DFT results

pristine Co(0001), ordered monolayer of the phosphonic acid C11H25O3P (R-PO(OH)2 → RPO3H* + ½ H2, R = undecyl), grafting density 3.81 molecules/nm², 1 per simulation cell
functional: optB88-vdW on rev-vdW-DF2 geometries
remark: not checked against measurements; noisy by about 0.05 eV
work function Φ of the uncoated substrate: 5.23 eV

pristine Ru(0001), ordered monolayer of the alcohol C12H26O (R-OH → RO* + ½ H2, R = dodecyl), grafting density 5.29 molecules/nm², 1 per simulation cell
functional: optB88-vdW on rev-vdW-DF2 geometries
remark: not checked against measurements; noisy by about 0.05 eV
work function Φ of the uncoated substrate: 5.31 eV

pristine Cu(111), ordered monolayer of the thiol C4H10S (R-SH → RS* + ½ H2, R = butyl), grafting density 4.55 molecules/nm², 1 per simulation cell
functional: BEEF-vdW on rev-vdW-DF2 geometries
remark: not checked against measurements
work function Φ of the uncoated substrate: 4.98 eV

pristine Au(111), ordered monolayer of the thiol C12H10S (R-SH → RS* + ½ H2, R = biphenyl-4-yl), grafting density 3.43 molecules/nm², 1 per simulation cell
functional: optB88-vdW on rev-vdW-DF2 geometries
remark: not checked against measurements; noisy by about 0.05 eV; without the herringbone reconstruction
work function Φ of the uncoated substrate: 5.49 eV